Calculated properties

ScZr2Au6 in C2/m, (100) surface, 4.3 Å film by r²SCAN => electron work function 3.56 eV
Bi2Sb4SeTe8 in Cm, #8 by r2SCAN+D3(BJ) => directionally averaged hole effective mass (harmonic mean) 0.182 m0
Au6Ag5Sn in C2/m, #12, (0 1 0) facet, 8.7 Å thin film by PBEsol => average DOS within approximately ±0.2 eV of the Fermi level 0.321 states/eV per atom
ScNbB3 in Cmcm, #63 by PBEsol => Debye temperature ΘD from the average sound velocity 933.4 K
Y2IrIn in P4/mmm, #123, (1 1 0) facet, 9.7 Å thin film by PBEsol => average DOS within approximately ±0.2 eV of the Fermi level 0.668 states/eV per atom
CdSb6S8I4 in P-1, neutral S interstitial, 38-atom cell by DD-RSH-CAM (remark: doubtful: this method may have relaxed the cell to another structure than the given one) => calculated largest energy gap near the Fermi level 1.901 eV, calculated HOMO-LUMO gap 1.901 eV
tavorite-type LiNiSO4F by PBEsol+U => largest atomic spin magnetic moment 1.783 μB
Ga8PAs4Sb3 in Cm, neutral Sb-on-As antisite (site 2 of 4), 32-atom cell, from the pure elements by PET-MAD-S 1.6 (machine-learned potential) => formation enthalpy 0.49 eV
chalcopyrite AgInS2 in I-42d, Y substituting for Ag, 1 in 8 by r²SCAN => lattice parameter a 5.942 Å, c lattice constant 11.55 Å, mean distance between the dopant and its 4 nearest neighbours 2.625 Å, per-atom volume change ΔV/V0 3.536 %
MgC2 in P42/mnm, Ir substituting for Mg, 1 in 16 by LDA => total spin magnetic moment of the cell 0.998 μB, largest atomic spin magnetic moment 0.704 μB
Hf2TiMoN2 in Amm2, (010) surface, 14.9 Å film by r²SCAN => average DOS within approximately ±0.2 eV of the Fermi level 0.591 states/eV per atom
Y5Ru4Ni in P4/mmm by r²SCAN => E_form -0.34 eV per atom